DFT results

We ran DFT-PBE on WMoN2 [Imm2] and found that its electronic DOS in a window of about ±0.2 eV centered on the Fermi energy is 0.515 states/eV per atom and its Fermi velocity averaged over the Fermi surface is 5.883 10⁵ m/s.
Experimentally, SnS (Pnma) has an electron affinity of 3.65 eV (single crystal, 300 K, XPS and IPES). When the (010) surface plane of orthorhombic SnS [Pnma] (10.1 Å film) is calculated with DFT-PBEsol (remark: doubtful: this method may have relaxed the cell to another structure than the given one), the CBM depth below vacuum is 4.20 eV.
When the (100) surface plane of Tl₂AlInSe₄ [I4̄2m] (8.0 Å film) is calculated with DFT-PBEsol, the surface formation energy is 0.19 J m-2.
When zinc-blende SiGe is calculated with HSE06@PBE, the computed minimum direct band gap is 2.387 eV.
When a two-dimensional (2D) nanosheet of BiSbSeTe₂ [R3m] (2 layers) is calculated with optB88-vdW (remark: doubtful), the CBM depth below vacuum is 4.76 eV.
When the (110) surface plane of CsSrCl₃ [Cmcm] (8.3 Å film) is calculated with DFT-PBEsol, the mean NN distance is 2.879 Å, the z_max − z_min of the slab's atomic positions is 6.748 Å and the shortest interatomic distance is 2.734 Å.
When Cᵢ⁰ in AlVC₂ [P6₃mc] (32-atom cell) is calculated with DFT-PBEsol, the max. atomic spin moment ms is 0.022 Bohr magnetons.
In the lab, LiNbO3 (R3c) shows an electron affinity of 1.5 eV. We ran PW91 on the (112̄0) surface plane of ferroelectric LiNbO₃ (10.4 Å film) and found that its CBM depth below vacuum is 3.60 eV.
When In_Pb in MgAu₂PbSn₂ [R3m] (1 in 4) is calculated with DFT-PBEsol, the electronic DOS in a window of about ±0.4 eV centered on the Fermi energy is 0.380 states/eV per atom.
We ran HSE06@PBE on Sr2ZnB2O6 [C2/m] and found that its computed energy gap is 5.55 eV.
When HfC [I4/mmm] (under +1% of biaxial strain in the (001) plane) is calculated with DFT-PBEsol, the a-axis lattice constant is 3.289 Å and the lattice parameter c is 4.594 Å.
When V_Pb⁰ (next to 1 S and 5 Te) in Pb₃STe₂ [I4/mmm] (30-atom cell, from the pure elements) is calculated with DFT-PBEsol, the defect formation enthalpy ΔHf is 1.76 eV.